Simulation summary

antipolar orthorhombic (Pbca) Hf0.25Zr0.75O2, stress-free, one quasi-random Zr24Hf8O64 cell by r2SCAN+rVV10 -> crystal volume per cation-sublattice site 33.45 Å³
polar orthorhombic (Pca21) Hf0.5Zr0.5O2 with Ga on 6.25% of the cation sites and compensating vacancies on 1.56% of the O sites, (111) thin film under 0% biaxial strain, one quasirandom Hf15Zr15Ga2O63 supercell by r2SCAN+rVV10 -> crystal volume per cation-sublattice site 33.32 Å³, mean polar off-site displacement of the anion sublattice from fluorite 0.247 angstrom, average in-plane stress (positive = tensile, negative = compressive) -0.2 GPa
polar orthorhombic (Pca21) HfO2 with N on 1.56% of the anion sites and F on 1.56% of the anion sites, σ = 0, Hf32O62NF supercell by r2SCAN+rVV10 -> crystal volume per cation-sublattice site 33.19 Å³, mean polar off-site displacement of the anion sublattice from fluorite 0.284 angstrom
antipolar orthorhombic (Pbca) Hf0.25Zr0.75O2 with uncompensated vacancies on 6.25% of the O sites, stress-free, one quasi-random Zr24Hf8O60 cell by r2SCAN+rVV10 -> crystal volume per cation-sublattice site 33.19 Å³
(Li, Ga)-codoped w-ZnO with Li on 4.17% and Ga on 4.17% of cation sites, zero stress, single Zn44Li2Ga2O48 SQS, lowest-energy unconstrained switching path found, 48 f.u. reversed by r2SCAN+rVV10 -> volume per cation site at the transition state 23.72 Å³, transition-state c/a ratio 1.600, calculated energy gap (at the transition state) 1.22 eV
tetragonal (P42/nmc) Hf0.5Zr0.5O2 with Gd on 6.25% of the cation sites and compensating vacancies on 1.56% of the O sites, clamped to the polar phase's (111) plane at +2% biaxial strain, in its own lowest orientation, one quasi-random Hf15Zr15Gd2O63 cell by r2SCAN+rVV10 (remark: the tetragonal cell is distorted, and is tetragonal only on average) -> crystal volume per cation-sublattice site 34.35 Å³, average in-plane stress (positive = tensile, negative = compressive) 2.4 GPa
tetragonal (P42/nmc) HfO2 with La on 12.5% of the cation sites and W on 6.25% of the cation sites, stress-free, one quasi-random Hf26La4W2O64 cell by r2SCAN+rVV10 (remark: the tetragonal cell is distorted, and is tetragonal only on average) -> crystal volume per cation-sublattice site 34.96 Å³
polar Pca2₁ phase of Hf0.5Zr0.5O2 with 3.12 cat.% Ti, zero stress, single Zr16Hf15TiO64 SQS, lowest-energy unconstrained switching path found, 32 f.u. reversed by r2SCAN+rVV10 -> volume per cation site at the transition state 33.49 Å³, calculated energy gap (at the transition state) 3.74 eV